First-principles data

Q: What does PBEsol give for GaB3As2Sb2 [P3m1, no. 156]?
A: The density of states within about 0.2 eV of the Fermi level is 0.065 states/eV per atom.

Q: What does r2SCAN give for La2TiRuO6 (lanthanum titanium ruthenium oxide) [P4/mmm, no. 123] (at a pressure of 4 GPa)?
A: The density of states within about 0.2 eV of the Fermi level is 0.256 states/eV per atom.

Q: What does PBEsol give for WMoN2 (tungsten molybdenum nitride) [P-3m1, no. 164] (-1% (0001) biaxial strain)?
A: The density of states within about 0.2 eV of the Fermi level is 0.435 states/eV per atom, the mean Fermi velocity is 7.490 10⁵ m/s, the energy relative to the unstrained cell is 4.362 meV/atom and the mean in-plane stress, positive in tension is -7.480 GPa.

Q: What does LDA give for Ga3AsSb2 [P3m1] (+2.4% uniaxial strain along [1-100])?
A: The density of states within about 0.2 eV of the Fermi level is 0.031 states/eV per atom, the energy relative to the unstrained cell is 4.117 meV/atom and the uniaxial stress, positive in tension is 2.139 GPa.

Task: estimate the rev-vdW-DF2 result for kappa-Co3AlC [Pm-3m] (remark: doubtful).
Answer: density of states within about 0.2 eV of the Fermi level 0.510 states/eV per atom

Task: estimate the PBE result for rock-salt ZrN [Fm-3m] (+3% uniaxial strain along [111]).
Answer: density of states within about 0.2 eV of the Fermi level 0.340 states/eV per atom, mean Fermi velocity 9.662 10⁵ m/s, energy relative to the unstrained cell 10.28 meV/atom and uniaxial stress, positive in tension 9.190 GPa

Task: estimate the PBE result for PtNiGeSi [Pmn2_1, no. 31] (uniaxial strain ε = -1.6% along [001]).
Answer: density of states within about 0.2 eV of the Fermi level 0.263 states/eV per atom

Task: estimate the PBE result for ZrTiSi2 (zirconium titanium silicide) [P2_1/m, no. 11].
Answer: density of states within about 0.2 eV of the Fermi level 0.297 states/eV per atom

Task: estimate the PBE+D3(BJ) result for Ga5NP3As [Cm, no. 8].
Answer: density of states within about 0.2 eV of the Fermi level 0.009 states/eV per atom

Task: estimate the revPBE result for delafossite AuAlO2 [R-3m, no. 166] (remark: doubtful).
Answer: density of states within about 0.2 eV of the Fermi level 0.055 states/eV per atom

Task: estimate the MS2 result for HfB2 (hafnium boride) [P6/mmm, no. 191] (at a pressure of 16 GPa).
Answer: density of states within about 0.2 eV of the Fermi level 0.086 states/eV per atom

Task: estimate the PBE result for Bi2AlRuO6 (bismuth aluminum ruthenium oxide) [R3, no. 146].
Answer: density of states within about 0.2 eV of the Fermi level 0.462 states/eV per atom, spin polarisation near the Fermi level -94.58 % and largest spin moment on one atom 0.731 μB

Task: estimate the PBE result for SnGe (tin germanide) [F-43m, no. 216] (remark: doubtful).
Answer: density of states within about 0.2 eV of the Fermi level 0.053 states/eV per atom

Q: What does r2SCAN give for PtCoSi (platinum cobalt silicide) [F-43m, no. 216]?
A: The density of states within about 0.2 eV of the Fermi level is 0.435 states/eV per atom and the mean Fermi velocity is 6.667 10⁵ m/s.

Q: What does LDA give for Ti5Se4 (titanium selenide) [I4/m, no. 87]?
A: The density of states within about 0.2 eV of the Fermi level is 0.746 states/eV per atom.

Q: What does PBEsol give for fcc YH3 (+1.2% (001) biaxial strain)?
A: The density of states within about 0.2 eV of the Fermi level is 0.083 states/eV per atom, the energy relative to the unstrained cell is -0.039 meV/atom and the mean in-plane stress, positive in tension is 0.313 GPa.